Al₅CuAgRh [P3m1, No. 156] by WC → density of electronic states g(E) within roughly 0.2 eV on either side of the Fermi level 0.344 states/eV per atom